First-principles data

Q³ α-cristobalite SiO2(101) surface (4.9 SiOH nm⁻²), band of the O-H stretch of OH bonded to Si (one mode per cell) at the reacting site after the step Mo(CO)6 → Mo(CO)5* + CO, 1.6 nm² per periodic cell by PBEsol (remark: such values missed their lab check in r2SCAN+rVV10; the product may have lower forms) => harmonic normal-mode frequency 3744 cm⁻¹
Cl:Si(001)-2×1, band of the Ge-Cl stretch of Cl bonded to Ge (one mode per cell) at the reacting site before the step H(g) + Cl* → HCl(g) (at a surface Ge atom next to Si), 2.4 nm² per periodic cell by PBEsol => harmonic normal-mode frequency 392 cm⁻¹
gaseous LaCl3⁺, doublet, cation of: lanthanum trichloride by ωB97X-D3(BJ) => harmonic frequency 1 of 6 (lowest to highest) 50 cm⁻¹, harmonic frequency 2 of 6 (lowest to highest) 60 cm⁻¹, harmonic frequency 3 of 6 (lowest to highest) 217 cm⁻¹, harmonic frequency 4 of 6 (lowest to highest) 235 cm⁻¹, harmonic frequency 5 of 6 (lowest to highest) 339 cm⁻¹, harmonic frequency 6 of 6 (lowest to highest) 393 cm⁻¹
hexagonal La2O3 (P-3m1), Al on La's site, charge 0, C3 but nearly C3v symmetry, local vibrational mode: the 3rd highest of 3, mainly a stretch of O-Al by r²SCAN (remark: its lab check passed, but had no case like this) => mode frequency (harmonic) 608 cm⁻¹
H-terminated 4H-SiC(0001) (one H per surface Si atom), band of the rock of CH3 bonded to Si (the highest in wavenumber of 3 such; 3 modes per cell) at the reacting site after the step Si-H* + SiMe3(NMe2) → Si-SiMe3* + HNMe2, 1.0 nm² per periodic cell by r²SCAN+rVV10 (remark: the product may have lower forms) => intensity-weighted mean harmonic frequency 854 cm⁻¹, harmonic frequency with H replaced by D 706 cm⁻¹
gaseous Sc(OH)⁺, doublet, cation of: hydroxoscandium by ωB97X-D3(BJ) => harmonic frequency 1 of 4 (lowest to highest) 422 cm⁻¹, harmonic frequency 2 of 4 (lowest to highest) 434 cm⁻¹, harmonic frequency 3 of 4 (lowest to highest) 812 cm⁻¹, harmonic frequency 4 of 4 (lowest to highest) 3938 cm⁻¹
monoclinic HfO2 (P21/c), interstitial H next to interstitial O, charge -1, C1 symmetry, local vibrational mode: the 2nd highest of 3, a bend or wag of H across its bond to O by r²SCAN => mode frequency (harmonic) 1021 cm⁻¹, ¹⁸O-labelled mode wavenumber in the harmonic approximation (label replacing the ¹⁶O of the defect) 1020 cm⁻¹
gaseous Al(O)H, name: hydridooxoaluminium by ωB97X-D3(BJ) => harmonic frequency 1 of 4 (lowest to highest) 453 cm⁻¹, harmonic frequency 2 of 4 (lowest to highest) 453 cm⁻¹, harmonic frequency 3 of 4 (lowest to highest) 1113 cm⁻¹, harmonic frequency 4 of 4 (lowest to highest) 2036 cm⁻¹